Relaxed structures from a DFT study of these cases:
- a Si dangling bond (backed by two Si and one O) with added S near the interface of HfO2/SiO2 on Si(001)
- a Si dangling bond (backed by two Si and one O) near the interface of HfO2/SiO2 on Si(001)

They can include metastable forms and reference structures, such as a clean host or a free molecule. Learned potentials proposed many of the starting structures, and made any amorphous part.

A periodic cell (H3Hf33O130SSi122, net moment 1 μB), relaxed in r2SCAN:
289
Lattice="10.8885 0 0 0 10.8885 0 1.0762 -0.3654 37.9438" pbc="T T T"
O 2.945 8.255 0.023
O 2.839 2.747 0.121
O 8.233 8.184 0.181
Si 9.423 9.304 0.233
Si 4.026 3.864 0.273
Si 1.579 1.748 0.386
Si 1.939 7.022 0.386
Si 4.13 9.274 0.501
Si 7.513 1.844 0.564
Si 9.166 3.619 0.607
Si 2.843 0.058 1.544
Si 0.178 8.139 1.522
Si 5.658 2.787 1.645
Si 8.454 0.041 1.704
Si 2.992 5.441 1.718
Si 0.082 2.759 1.847
Si 8.282 5.382 1.824
Si 5.575 8.128 1.92
Si 1.533 9.514 2.942
Si 4.263 1.368 2.956
Si 9.736 6.805 2.986
Si 1.539 4.137 3.073
Si 7.031 9.577 3.065
Si 9.771 1.283 3.192
Si 6.921 4.084 3.164
Si 4.301 6.691 3.203
Si 5.61 0.023 4.386
Si 2.915 2.717 4.373
Si 0.182 5.483 4.425
Si 2.889 8.168 4.379
Si 8.388 8.164 4.386
Si 8.338 2.682 4.451
Si 0.263 10.814 4.466
Si 5.642 5.399 4.585
Si 6.966 1.343 5.794
Si 1.592 1.352 5.782
Si 4.232 4.033 5.832
Si 9.716 4.082 5.773
Si 1.542 6.828 5.779
Si 7.04 6.822 5.813
Si 4.266 9.527 5.756
Si 9.739 9.487 5.793
Si 8.356 -0.022 7.115
Si 11.089 2.714 7.127
Si 2.892 5.454 7.135
Si 5.642 8.178 7.139
Si 2.936 0 7.16
Si 5.624 2.698 7.163
Si 8.379 5.437 7.169
Si 11.081 8.143 7.17
Si 9.704 1.349 8.477
Si 4.299 1.351 8.538
Si 1.547 4.098 8.495
Si 6.985 4.069 8.506
Si 4.277 6.793 8.494
Si 9.73 6.792 8.545
Si 1.558 9.513 8.504
Si 7.017 9.528 8.506
Si 11.044 -0.034 9.833
Si 2.942 2.768 9.842
Si 5.685 0.003 9.879
Si 8.336 2.693 9.858
Si 5.634 5.434 9.868
Si 11.085 5.427 9.892
Si 2.938 8.165 9.863
Si 8.354 8.161 9.886
Si 1.55 1.366 11.081
Si 9.671 4.07 11.204
Si 1.572 6.807 11.225
Si 6.975 6.801 11.233
Si 4.343 9.518 11.208
Si 7.016 1.345 11.294
Si 4.305 4.091 11.279
Si 9.693 9.524 11.273
Si 2.957 0.072 12.411
Si 11.05 2.642 12.441
Si 8.328 5.447 12.585
Si 2.954 5.503 12.613
Si 5.669 8.169 12.643
Si 11.099 8.163 12.587
Si 8.319 -0.05 12.706
Si 5.667 2.717 12.666
Si 1.518 4.029 13.717
Si 1.657 9.596 13.759
Si 4.269 1.3 13.941
Si 9.776 1.313 13.938
Si 9.722 6.804 13.941
Si 7.002 4.108 14.041
Si 4.241 6.907 14.058
Si 6.991 9.471 14.166
Si 2.615 2.509 15.075
Si 10.93 5.173 15.081
Si 0.55 0.177 15.178
Si 8.721 2.958 15.197
Si 3.268 8.762 15.234
Si 5.839 5.757 15.321
Si 5.083 10.39 15.253
Si 8.231 7.837 15.469
O 1.56 1.383 15.624
O 9.837 4.074 15.688
O 7.051 6.754 15.778
H 0.837 5.802 16.159
O 3.05 3.334 16.407
O 8.172 2.179 16.526
O 11.19 10.241 16.579
H 5.356 -0.065 16.654
O 5.091 5.411 16.727
O 2.481 8.643 16.701
O 8.904 8.098 16.954
Si 1.276 9.356 17.55
O 6.469 3.561 17.885
Si 7.849 2.723 18.016
Si 2.584 3.382 17.956
O 10.021 5.912 17.982
O 1.059 3.975 18.077
Si 5.302 4.653 18.128
Si 9.777 7.502 18.196
O 11.216 8.24 18.238
O 9.216 3.474 18.509
O 2.677 1.893 18.557
O 3.817 4.209 18.644
Si 10.494 4.498 18.645
O 1.957 10.258 18.708
O 7.428 1.515 18.976
O 5.938 5.581 19.294
Si 2.067 0.766 19.525
O 8.993 7.741 19.626
O 0.569 1.296 19.889
O 6.667 10.08 19.982
O 10.723 4.76 20.214
Si 7.532 0.555 20.256
O 9.13 0.273 20.424
Si 6.386 5.201 20.806
O 2.935 0.597 20.872
Si 10.388 1.05 21.05
O 7.831 4.545 21.076
Si 9.198 8.004 21.218
Hf 5.999 8.814 21.316
O 5.286 4.167 21.438
O 6.385 6.676 21.505
O 10.371 8.967 21.567
O 7.086 1.218 21.651
O 3.256 5.772 21.658
Hf 9.718 4.48 21.824
O 10.029 2.434 21.894
O 4.145 8.247 21.871
O 9.326 6.596 22.076
O 1.548 7.708 22.144
O 7.862 8.586 22.052
O 2.852 3.158 22.165
Si 3.89 4.38 22.19
O 11.036 0.294 22.331
Si 3.013 7.199 22.362
O 5.388 10.296 22.573
Hf 3.152 1.049 22.785
O 11.293 4.83 23.138
Hf 0.691 9.248 23.113
Hf 7.585 6.655 23.328
O 2.581 9.97 23.281
Hf 6.58 0.864 23.536
O 4.907 1.978 23.578
O 1.59 1.826 23.727
O 3.84 4.617 23.847
O 6.471 5.027 23.812
O 8.861 4.882 23.944
Hf 10.435 1.555 23.953
O 8.409 2 24.002
O 3.347 7.224 24.038
O 5.88 7.636 24.027
Hf 4.436 9.211 24.12
Hf 1.845 3.842 24.166
Hf 10.431 6.049 24.726
O 11.462 7.845 24.651
O 10.634 10.615 24.726
O 8.731 7.471 24.781
O 6.22 10.162 24.888
O 3.718 0.354 25.044
Hf 7.503 3.625 25.003
Hf 5.041 5.943 24.976
O 11.002 3.09 25.251
O 6.582 1.688 25.542
O 1.382 5.497 25.458
Hf 4.544 2.219 25.712
O 2.718 3.026 25.892
O 5.588 4.03 25.924
Hf 2.157 7.334 25.999
O 3.717 8.789 26.021
O 6.7 6.292 26.315
O 3.762 6.042 26.499
O 8.601 9.788 26.515
O 9.792 6.013 26.6
Hf 6.817 -0.228 26.752
O 1.456 0.792 26.839
Hf 8.3 7.606 26.776
Hf 10.521 10.435 26.779
O 7.998 3.779 26.894
O 1.283 9.138 26.855
Hf 3.021 10.492 26.892
O 9.925 1.468 27.019
Hf 0.944 2.733 27.151
O 4.69 0.909 27.342
O 6.494 8.834 27.551
Hf 6.512 4.937 27.886
O 9.978 7.967 28.006
O 1.945 6.921 28.058
O 7.267 1.149 28.184
O 10.392 3.932 28.189
O 2.245 3.814 28.309
Hf 8.878 2.514 28.359
O 4.906 3.691 28.451
Hf 3.384 5.494 28.483
O 8.028 6.192 28.54
Hf 9.962 5.875 28.739
O 5.229 6.412 28.841
O 2.78 9.735 28.85
O 10.624 10.353 28.863
Hf 0.842 8.533 28.962
Hf 5.598 1.896 29.197
O 0.934 1.89 29.333
O 7.303 3.487 29.387
Hf 5.769 8.353 29.386
O 5.407 10.507 29.65
O 3.728 1.527 29.887
O 11.074 6.964 30.101
Hf 2.363 2.996 30.191
O 9.288 1.906 30.254
O 2.903 5.141 30.369
O 7.394 8.246 30.354
Hf 3.6 10.381 30.511
Hf 10.907 0.515 30.568
O 9.549 4.694 30.721
O 4.409 8.497 30.888
O 0.945 9.387 30.867
O 5.858 2.512 31.227
Hf 7.937 3.268 31.372
O 1.949 0.882 31.592
O 1.062 3.712 31.645
Si 10.588 4.538 31.941
Si 7.723 8.435 31.925
O 7.052 4.953 32.006
O 3.515 3.409 32.054
Hf 11.179 7.898 32.122
O 9.185 7.873 32.186
O 9.892 0.113 32.257
O 2.407 7.243 32.257
O 7.472 9.978 32.315
Hf 2.529 5.214 32.449
Si 4.838 2.619 32.501
O 7.824 1.734 32.606
O 11.249 5.847 32.604
O 6.508 7.612 32.728
O 3.21 9.862 32.695
Si 8.423 0.275 32.91
O 4.259 1.141 32.878
O 4.726 5.969 32.925
Si 2.746 0.5 32.982
Si 6.378 5.957 33.042
Hf 4.066 7.984 32.965
O 9.759 3.644 33.05
O 5.445 3.334 33.837
O 11.218 8.756 33.911
O 1.915 0.808 34.296
O 2.439 5.216 34.412
O 7.224 5.828 34.43
O 8.295 0.113 34.535
Si 9.98 3.479 34.709
O 3.423 7.628 34.817
O 11.5 2.915 35.053
O 8.761 2.574 35.209
O 9.269 7.501 35.197
O 3.484 2.558 35.316
O 9.65 4.948 35.29
Si 10.769 8.17 35.336
Si 1.948 1.986 35.422
Si 5.113 2.815 35.365
Si 8.493 6.089 35.416
Si 2.443 6.466 35.435
Si 7.821 1.286 35.54
O 6.202 1.59 35.515
O 11.828 7.01 35.715
O 5.433 3.819 36.615
O 10.797 9.246 36.584
S 6.635 9.033 36.839
O 1.842 1.295 36.885
O 2.852 5.888 36.902
O 7.824 6.116 36.905
O 8.218 0.876 37.036
H 10.745 3.652 37.22
Si 7.75 7.445 37.853

A periodic cell (H3Hf33O130SSi122, net moment 1 μB), relaxed in HSE06:
289
Lattice="10.8885 0 0 0 10.8885 0 1.0762 -0.3654 37.9438" pbc="T T T"
O 2.888 8.212 0.115
O 2.851 2.704 0.171
O 8.292 8.098 0.227
Si 4.08 9.309 0.243
Si 4.021 3.834 0.29
Si 9.437 9.246 0.268
Si 1.597 1.7 0.398
Si 1.906 6.962 0.407
Si 7.179 6.953 0.481
Si 7.523 1.807 0.581
Si 9.185 3.57 0.638
Si 2.839 0.001 1.58
Si 0.184 8.105 1.568
Si 8.455 -0.004 1.712
Si 5.661 2.756 1.65
Si 2.991 5.41 1.735
Si 5.595 8.158 1.73
Si 8.285 5.369 1.819
Si 0.098 2.719 1.867
Si 4.257 1.34 2.953
Si 9.742 6.774 3.021
Si 1.518 9.497 2.97
Si 6.995 9.546 3.024
Si 1.544 4.11 3.084
Si 4.306 6.776 3.116
Si 9.761 1.258 3.192
Si 6.899 4.079 3.158
Si 5.606 0.001 4.376
Si 2.912 2.693 4.377
Si 8.329 2.68 4.435
Si 0.187 5.455 4.441
Si 8.362 8.144 4.375
Si 2.884 8.163 4.381
Si 5.617 5.442 4.531
Si 0.246 10.803 4.481
Si 1.586 1.337 5.784
Si 6.961 1.335 5.771
Si 4.229 4.049 5.794
Si 9.709 4.061 5.771
Si 1.544 6.815 5.774
Si 7.025 6.811 5.803
Si 4.261 9.516 5.752
Si 9.714 9.473 5.783
Si 8.345 -0.026 7.103
Si 5.619 2.702 7.13
Si 11.082 2.7 7.125
Si 2.888 5.443 7.125
Si 5.635 8.168 7.133
Si 2.932 -0.012 7.155
Si 8.369 5.423 7.157
Si 11.07 8.131 7.153
Si 9.696 1.337 8.467
Si 4.294 1.355 8.514
Si 1.54 4.09 8.481
Si 6.978 4.056 8.489
Si 4.27 6.784 8.482
Si 9.722 6.782 8.528
Si 1.548 9.501 8.488
Si 7.008 9.524 8.492
Si 11.037 -0.045 9.816
Si 8.329 2.684 9.842
Si 2.936 2.762 9.825
Si 5.628 5.423 9.848
Si 2.93 8.157 9.846
Si 5.676 0.003 9.857
Si 11.079 5.419 9.874
Si 8.347 8.155 9.866
Si 1.542 1.357 11.058
Si 9.665 4.063 11.184
Si 1.566 6.799 11.205
Si 6.968 6.794 11.207
Si 4.336 9.513 11.185
Si 7.008 1.337 11.276
Si 4.298 4.085 11.259
Si 9.687 9.516 11.252
Si 2.951 0.067 12.386
Si 11.043 2.633 12.417
Si 5.659 2.711 12.643
Si 8.32 5.443 12.559
Si 2.95 5.499 12.591
Si 5.664 8.162 12.617
Si 11.093 8.155 12.563
Si 8.313 -0.06 12.681
Si 1.514 4.024 13.687
Si 1.653 9.589 13.729
Si 4.261 1.294 13.914
Si 9.767 1.305 13.912
Si 9.714 6.799 13.912
Si 6.995 4.105 14.011
Si 4.239 6.903 14.036
Si 6.989 9.459 14.136
Si 2.608 2.506 15.048
Si 10.918 5.163 15.044
Si 0.546 0.171 15.145
Si 8.708 2.95 15.169
Si 3.267 8.762 15.202
Si 5.082 10.382 15.214
Si 5.84 5.753 15.3
Si 8.231 7.831 15.449
O 1.55 1.381 15.575
O 9.823 4.068 15.637
O 7.05 6.751 15.742
H 0.816 5.785 16.13
O 3.028 3.324 16.385
O 8.162 2.183 16.501
O 11.198 10.243 16.548
H 5.36 -0.078 16.614
O 5.108 5.4 16.708
O 2.489 8.657 16.672
O 8.903 8.088 16.932
Si 1.284 9.365 17.523
Si 2.574 3.384 17.936
O 6.467 3.548 17.875
Si 7.853 2.722 17.995
O 10.032 5.923 17.976
O 1.058 3.991 18.064
Si 5.306 4.644 18.113
Si 9.785 7.511 18.179
O 11.222 8.249 18.2
O 2.653 1.902 18.545
O 9.214 3.487 18.468
O 3.817 4.204 18.609
Si 10.492 4.505 18.633
O 1.959 10.267 18.682
O 7.45 1.516 18.964
O 5.936 5.565 19.285
Si 2.057 0.769 19.513
O 9.017 7.761 19.612
O 11.444 1.276 19.884
O 6.658 10.092 19.973
O 10.704 4.744 20.203
Si 7.525 0.561 20.251
O 9.12 0.274 20.437
Si 6.378 5.203 20.803
O 2.927 0.611 20.856
Si 10.382 1.046 21.052
O 7.818 4.549 21.081
Si 9.199 8.004 21.21
Hf 5.994 8.817 21.302
O 5.273 4.182 21.439
O 6.374 6.679 21.492
O 7.07 1.224 21.64
O 10.362 8.96 21.596
O 3.246 5.786 21.668
Hf 9.709 4.482 21.823
O 10.03 2.432 21.89
O 4.146 8.254 21.861
O 7.856 8.576 22.029
O 9.314 6.592 22.057
O 1.555 7.728 22.149
O 2.85 3.175 22.173
Si 3.883 4.397 22.198
O 11.03 0.296 22.333
Si 3.016 7.217 22.367
O 5.41 10.283 22.58
Hf 3.138 1.062 22.772
O 11.274 4.825 23.144
Hf 0.696 9.258 23.123
Hf 7.579 6.661 23.32
O 2.592 9.985 23.276
Hf 6.578 0.87 23.531
O 4.891 1.962 23.573
O 1.583 1.841 23.713
O 3.837 4.631 23.849
O 6.47 5.038 23.822
O 8.853 4.891 23.939
Hf 10.435 1.567 23.951
O 8.405 2.01 24.001
O 3.351 7.244 24.038
O 5.879 7.638 24.031
Hf 4.44 9.224 24.13
Hf 1.841 3.853 24.174
Hf 10.423 6.058 24.726
O 11.459 7.855 24.656
O 10.641 10.636 24.733
O 8.726 7.464 24.778
O 6.219 10.179 24.899
Hf 7.496 3.635 25.013
Hf 5.043 5.947 24.987
O 3.713 0.353 25.064
O 11.007 3.087 25.257
O 1.376 5.511 25.447
O 6.575 1.704 25.527
Hf 4.538 2.213 25.707
O 2.714 3.03 25.887
O 5.582 4.035 25.928
Hf 2.155 7.342 26.006
O 3.71 8.798 26.025
O 6.697 6.297 26.326
O 3.755 6.055 26.502
O 8.61 9.793 26.519
O 9.791 6.025 26.602
Hf 6.826 -0.224 26.763
Hf 8.304 7.607 26.783
Hf 10.53 10.451 26.788
O 1.463 0.796 26.856
O 7.987 3.783 26.905
O 1.286 9.146 26.869
Hf 3.024 10.494 26.914
O 9.935 1.48 27.042
Hf 0.944 2.735 27.163
O 4.695 0.921 27.346
O 6.512 8.848 27.574
Hf 6.515 4.947 27.898
O 9.981 7.962 28.015
O 1.941 6.925 28.058
O 7.265 1.166 28.183
O 10.392 3.942 28.195
O 2.251 3.817 28.313
Hf 8.877 2.527 28.373
O 4.915 3.706 28.471
Hf 3.385 5.501 28.487
O 8.033 6.201 28.541
Hf 9.967 5.888 28.745
O 5.223 6.427 28.845
O 2.789 9.731 28.872
O 10.633 10.354 28.867
Hf 0.843 8.538 28.973
Hf 5.6 1.904 29.207
O 0.941 1.898 29.348
O 7.307 3.496 29.406
Hf 5.775 8.363 29.411
O 5.408 10.511 29.652
O 3.738 1.531 29.901
O 11.076 6.971 30.108
Hf 2.372 3.005 30.197
O 9.287 1.906 30.257
O 2.901 5.146 30.369
O 7.39 8.24 30.386
Hf 3.612 10.384 30.532
Hf 10.909 0.518 30.574
O 9.557 4.686 30.747
O 4.436 8.519 30.93
O 0.934 9.39 30.877
O 5.867 2.519 31.244
Hf 7.942 3.276 31.392
O 1.954 0.878 31.603
O 1.083 3.722 31.651
O 3.53 3.428 32.047
Si 10.607 4.534 31.956
Si 7.734 8.435 31.951
O 7.074 4.95 32.081
Hf 11.186 7.901 32.142
O 9.198 7.88 32.195
O 9.902 0.122 32.262
O 2.427 7.258 32.279
O 7.49 9.981 32.327
Si 4.839 2.629 32.508
Hf 2.545 5.233 32.452
O 7.841 1.737 32.612
O 11.268 5.851 32.598
O 3.215 9.873 32.715
O 6.538 7.613 32.77
Si 8.438 0.28 32.919
O 4.253 1.155 32.88
Si 2.748 0.508 32.994
O 4.743 5.994 32.964
Hf 4.074 8 33.026
O 9.804 3.632 33.07
Si 6.393 5.968 33.098
O 5.424 3.342 33.851
O 11.195 8.721 33.95
O 1.918 0.816 34.306
O 2.425 5.203 34.415
O 8.316 0.118 34.539
O 7.199 5.838 34.509
Si 10.01 3.474 34.727
O 3.383 7.608 34.844
O 11.526 2.915 35.099
O 8.809 2.556 35.23
O 9.658 4.942 35.287
O 9.249 7.477 35.26
Si 1.964 1.974 35.446
O 3.501 2.535 35.35
Si 5.124 2.815 35.378
Si 2.416 6.44 35.449
Si 10.747 8.136 35.373
O 6.251 1.64 35.518
Si 8.487 6.068 35.474
Si 7.85 1.281 35.553
O 11.803 6.973 35.747
S 6.069 9.458 36.481
O 5.411 3.809 36.644
O 10.798 9.203 36.63
O 1.861 1.268 36.904
O 2.823 5.854 36.916
O 8.253 0.869 37.046
O 7.871 5.961 36.976
H 10.73 3.626 37.248

A periodic cell (H3Hf33O130SSi122, net moment 1 μB), relaxed in HSE06:
289
Lattice="10.8885 0 0 0 10.8885 0 1.0762 -0.3654 37.9438" pbc="T T T"
O 2.938 8.263 0.059
O 2.843 2.729 0.151
O 8.23 8.178 0.208
Si 4.024 3.849 0.292
Si 9.422 9.291 0.251
Si 1.584 1.732 0.404
Si 1.941 7.021 0.398
Si 4.13 9.269 0.536
Si 7.507 1.834 0.589
Si 9.159 3.602 0.64
Si 0.177 8.13 1.537
Si 2.844 0.051 1.569
Si 8.452 0.027 1.717
Si 5.655 2.778 1.667
Si 2.988 5.431 1.725
Si 8.281 5.371 1.85
Si 0.083 2.743 1.861
Si 5.575 8.117 1.942
Si 4.261 1.361 2.975
Si 9.737 6.799 3.001
Si 1.531 9.506 2.956
Si 1.537 4.128 3.081
Si 7.03 9.568 3.079
Si 9.769 1.269 3.201
Si 6.914 4.075 3.182
Si 4.297 6.677 3.215
Si 5.61 0.014 4.395
Si 2.912 2.711 4.381
Si 0.181 5.473 4.431
Si 2.888 8.159 4.385
Si 8.387 8.156 4.395
Si 8.338 2.672 4.455
Si 0.261 10.803 4.476
Si 5.637 5.389 4.598
Si 1.59 1.344 5.785
Si 6.965 1.335 5.798
Si 4.227 4.024 5.84
Si 9.714 4.073 5.775
Si 1.541 6.82 5.782
Si 7.038 6.815 5.818
Si 4.264 9.518 5.759
Si 9.737 9.478 5.8
Si 8.355 -0.029 7.115
Si 11.086 2.707 7.125
Si 2.889 5.448 7.135
Si 5.64 8.171 7.139
Si 2.935 -0.007 7.158
Si 5.623 2.689 7.163
Si 8.378 5.428 7.168
Si 11.081 8.134 7.17
Si 4.297 1.343 8.535
Si 9.702 1.342 8.473
Si 1.544 4.091 8.49
Si 6.984 4.061 8.501
Si 4.275 6.787 8.49
Si 9.729 6.784 8.541
Si 1.557 9.505 8.499
Si 7.015 9.521 8.502
Si 11.043 -0.041 9.822
Si 8.335 2.686 9.85
Si 2.94 2.762 9.833
Si 5.684 -0.004 9.871
Si 5.632 5.426 9.857
Si 11.085 5.419 9.884
Si 2.938 8.16 9.855
Si 8.352 8.154 9.876
Si 1.548 1.358 11.066
Si 9.67 4.063 11.192
Si 1.572 6.801 11.212
Si 6.972 6.795 11.217
Si 4.343 9.511 11.197
Si 7.014 1.338 11.283
Si 4.303 4.085 11.266
Si 9.692 9.518 11.258
Si 2.957 0.068 12.393
Si 11.048 2.634 12.423
Si 5.664 2.711 12.648
Si 8.325 5.443 12.565
Si 2.956 5.5 12.596
Si 5.669 8.161 12.627
Si 11.098 8.157 12.568
Si 8.319 -0.058 12.688
Si 1.518 4.024 13.693
Si 1.658 9.59 13.736
Si 4.267 1.294 13.92
Si 9.773 1.306 13.918
Si 9.718 6.8 13.917
Si 7 4.106 14.015
Si 4.244 6.902 14.042
Si 6.993 9.461 14.143
Si 10.923 5.165 15.048
Si 2.613 2.506 15.051
Si 0.551 0.172 15.15
Si 8.714 2.953 15.17
Si 3.271 8.76 15.207
Si 5.086 10.382 15.221
Si 5.845 5.754 15.302
Si 8.233 7.832 15.451
O 1.556 1.382 15.584
O 9.828 4.07 15.645
O 7.054 6.751 15.75
H 0.82 5.788 16.135
O 3.035 3.325 16.387
O 8.166 2.185 16.503
H 5.361 -0.08 16.622
O 11.201 10.244 16.554
O 5.109 5.401 16.71
O 2.492 8.654 16.678
O 8.907 8.091 16.935
Si 1.287 9.363 17.525
Si 2.579 3.385 17.936
O 6.473 3.553 17.881
Si 7.856 2.724 17.995
O 10.034 5.923 17.978
O 1.063 3.99 18.067
Si 5.307 4.645 18.113
Si 9.788 7.511 18.179
O 11.225 8.249 18.207
O 2.658 1.902 18.546
O 9.218 3.486 18.475
O 3.82 4.203 18.614
Si 10.496 4.504 18.632
O 1.962 10.264 18.686
O 7.452 1.516 18.961
O 5.934 5.569 19.286
Si 2.059 0.768 19.509
O 9.017 7.759 19.613
O 11.447 1.278 19.881
O 6.662 10.091 19.968
Si 7.528 0.56 20.245
O 10.707 4.746 20.203
O 9.122 0.274 20.435
Si 6.375 5.202 20.801
O 2.927 0.611 20.855
Si 10.384 1.047 21.047
O 7.816 4.551 21.083
Si 9.198 8.002 21.209
Hf 5.994 8.815 21.293
O 5.272 4.18 21.438
O 6.37 6.677 21.493
O 7.071 1.224 21.634
O 10.358 8.961 21.598
O 3.246 5.785 21.666
Hf 9.709 4.482 21.817
O 10.03 2.431 21.888
O 4.148 8.254 21.871
O 7.852 8.573 22.026
O 9.315 6.592 22.058
O 1.555 7.728 22.145
O 2.846 3.175 22.171
Si 3.882 4.395 22.195
O 11.034 0.297 22.329
Si 3.015 7.215 22.366
O 5.411 10.281 22.571
Hf 3.134 1.062 22.768
O 11.273 4.827 23.141
Hf 0.695 9.259 23.119
Hf 7.576 6.658 23.316
O 2.591 9.985 23.274
Hf 6.576 0.87 23.521
O 4.889 1.962 23.566
O 1.581 1.842 23.713
O 3.836 4.628 23.848
O 6.467 5.035 23.821
Hf 10.433 1.567 23.944
O 8.851 4.89 23.938
O 8.403 2.009 23.997
O 3.348 7.238 24.037
O 5.878 7.634 24.034
Hf 4.441 9.22 24.119
Hf 1.838 3.854 24.17
Hf 10.422 6.058 24.721
O 11.458 7.854 24.652
O 10.638 10.636 24.727
O 8.724 7.464 24.773
O 6.217 10.179 24.889
Hf 7.495 3.634 25.008
Hf 5.04 5.945 24.985
O 3.711 0.357 25.057
O 11.004 3.089 25.253
O 1.373 5.51 25.446
O 6.572 1.703 25.521
Hf 4.535 2.216 25.698
O 2.711 3.031 25.886
O 5.582 4.034 25.927
Hf 2.154 7.342 26.001
O 3.707 8.8 26.017
O 6.695 6.297 26.324
O 3.753 6.054 26.501
O 8.607 9.792 26.513
O 9.786 6.024 26.597
Hf 6.825 -0.219 26.749
Hf 8.301 7.606 26.774
Hf 10.527 10.451 26.78
O 1.458 0.798 26.851
O 7.985 3.783 26.901
O 1.282 9.147 26.862
Hf 3.021 10.497 26.901
O 9.93 1.48 27.034
Hf 0.941 2.737 27.155
O 4.69 0.927 27.339
O 6.504 8.851 27.558
Hf 6.511 4.947 27.894
O 9.979 7.961 28.008
O 1.94 6.926 28.056
O 7.26 1.165 28.175
O 10.387 3.94 28.191
O 2.244 3.816 28.313
Hf 8.873 2.524 28.364
O 4.909 3.712 28.47
Hf 3.383 5.498 28.486
O 8.03 6.201 28.539
Hf 9.963 5.886 28.737
O 5.221 6.43 28.841
O 2.781 9.739 28.861
O 10.626 10.354 28.861
Hf 0.839 8.538 28.963
Hf 5.595 1.905 29.197
O 0.931 1.898 29.349
O 7.301 3.49 29.397
Hf 5.774 8.369 29.391
O 5.402 10.516 29.643
O 3.73 1.536 29.893
O 11.07 6.97 30.102
Hf 2.363 3.004 30.197
O 9.276 1.9 30.252
O 2.894 5.14 30.369
O 7.392 8.266 30.366
Hf 3.604 10.393 30.518
Hf 10.9 0.516 30.569
O 9.557 4.677 30.749
O 4.423 8.519 30.9
O 0.928 9.389 30.868
O 5.864 2.508 31.239
Hf 7.939 3.269 31.381
O 1.949 0.877 31.597
O 1.077 3.716 31.662
Si 7.731 8.446 31.933
O 3.529 3.422 32.049
Si 10.6 4.532 31.962
O 7.059 4.95 32.031
Hf 11.181 7.898 32.128
O 9.191 7.883 32.184
O 9.896 0.124 32.264
O 2.419 7.249 32.261
O 7.484 9.984 32.332
Si 4.839 2.622 32.507
Hf 2.539 5.223 32.453
O 7.839 1.741 32.618
O 11.263 5.85 32.602
O 6.524 7.617 32.736
O 3.215 9.87 32.699
Si 8.433 0.283 32.923
O 4.25 1.149 32.877
O 4.743 5.986 32.936
Si 2.743 0.504 32.988
Hf 4.074 7.992 32.971
O 9.792 3.646 33.085
Si 6.393 5.967 33.056
O 5.435 3.327 33.851
O 11.212 8.745 33.923
O 1.917 0.815 34.302
O 2.454 5.234 34.415
O 7.234 5.84 34.444
O 8.303 0.118 34.546
Si 9.999 3.476 34.739
O 3.435 7.641 34.823
O 11.516 2.914 35.094
O 8.787 2.562 35.23
O 9.282 7.489 35.221
O 3.493 2.54 35.338
O 9.646 4.939 35.322
Si 1.958 1.974 35.444
Si 5.118 2.803 35.379
Si 8.497 6.087 35.439
Si 2.461 6.48 35.44
Si 10.778 8.164 35.351
O 6.217 1.592 35.518
Si 7.834 1.286 35.555
O 11.846 7.015 35.725
O 5.432 3.797 36.636
O 10.801 9.231 36.605
O 1.859 1.271 36.9
O 2.869 5.905 36.907
O 7.82 6.119 36.921
S 6.633 9.032 36.881
O 8.212 0.882 37.056
H 10.723 3.638 37.249
Si 7.749 7.442 37.875
